Simulation summary

Q: What does r2SCAN give for Y8CoAu2 in C2/m?
A: The formation energy per atom is -0.37 eV atom⁻¹.

Task: estimate the r2SCAN+U result for Co2Lu2O7 in #88.
Answer: formation energy per atom -2.31 eV atom⁻¹

Q: What does r2SCAN+rVV10 give for RbZnNpTe3 in Cmcm?
A: The formation energy per atom is -1.13 eV atom⁻¹.

Q: What does r2SCAN give for Al9Pd2Sc3 in #71?
A: The formation energy per atom is -0.59 eV atom⁻¹.

Task: estimate the r2SCAN result for Rh4Sr2SbAs3 in #115.
Answer: formation energy per atom -0.79 eV atom⁻¹

Task: estimate the r2SCAN result for OsScRa2O6 in #225.
Answer: formation energy per atom -2.69 eV atom⁻¹

Task: estimate the r2SCAN+U result for MoCeO4Cl in #7.
Answer: formation energy per atom -2.68 eV atom⁻¹

Task: estimate the r2SCAN result for V2Pd13 in P-1.
Answer: formation energy per atom -0.17 eV atom⁻¹

Task: estimate the r2SCAN result for Ba2CaH6P4O16 in #14.
Answer: formation energy per atom -2.34 eV atom⁻¹

Task: estimate the r2SCAN+U result for TiYF6 in #71.
Answer: formation energy per atom -4.04 eV atom⁻¹

Task: estimate the r2SCAN result for half-Heusler SnAuMn.
Answer: formation energy per atom -0.26 eV atom⁻¹

Q: What does r2SCAN give for ScNiIn in P-62m?
A: The formation energy per atom is -0.51 eV atom⁻¹.

Q: What does r2SCAN+rVV10 give for Au2EuSrSb2 in #164?
A: The formation energy per atom is -0.99 eV atom⁻¹.

Task: estimate the r2SCAN result for ZnK2P2O7 in #136.
Answer: formation energy per atom -2.39 eV atom⁻¹

Task: estimate the r2SCAN result for Sc5MgCo4 in P4/mmm.
Answer: formation energy per atom -0.27 eV atom⁻¹

Q: What does r2SCAN+rVV10 give for La8GeTe4S3 in #166?
A: The formation energy per atom is -2.00 eV atom⁻¹.

Q: What does r2SCAN+rVV10 give for AuSe3 in #62?
A: The formation energy per atom is 0.08 eV atom⁻¹.

Task: estimate the r2SCAN+U result for MnPbF6 in #225.
Answer: formation energy per atom -2.57 eV atom⁻¹

Q: What does r2SCAN+rVV10 give for MnH2C6O4S in #15?
A: The formation energy per atom is -0.67 eV atom⁻¹.

Task: estimate the r2SCAN result for Sc2La2Ge2H in #139.
Answer: formation energy per atom -0.85 eV atom⁻¹

Task: estimate the r2SCAN result for TaMnFeIr in F-43m.
Answer: formation energy per atom -0.35 eV atom⁻¹

Task: estimate the r2SCAN+rVV10 result for C12H8CuN4O2 in #4.
Answer: formation energy per atom -0.05 eV atom⁻¹

Task: estimate the r2SCAN+rVV10 result for AcBa4S5 in #87.
Answer: formation energy per atom -2.43 eV atom⁻¹

Task: estimate the r2SCAN+rVV10 result for Pt2CeLaSb2 in #156.
Answer: formation energy per atom -1.27 eV atom⁻¹

Q: What does r2SCAN give for CuSrTeO5 in #15?
A: The formation energy per atom is -1.61 eV atom⁻¹.

Q: What does r2SCAN give for Tl4PbPu3O12 in Im-3m?
A: The formation energy per atom is -1.99 eV atom⁻¹.

Task: estimate the r2SCAN result for Sn3Ni2 in #167.
Answer: formation energy per atom -0.11 eV atom⁻¹

Task: estimate the r2SCAN+rVV10 result for TcK2I4Cl2 in #12.
Answer: formation energy per atom -1.16 eV atom⁻¹

Task: estimate the r2SCAN result for Au2PdFe in #123.
Answer: formation energy per atom -0.03 eV atom⁻¹

Task: estimate the r2SCAN+rVV10 result for MgSbS2Cl in C2/m.
Answer: formation energy per atom -1.18 eV atom⁻¹

Q: What does r2SCAN give for LaZr2Zn9 in R-3m?
A: The formation energy per atom is -0.36 eV atom⁻¹.

Task: estimate the r2SCAN result for Al4PtRuY2 in #38.
Answer: formation energy per atom -0.85 eV atom⁻¹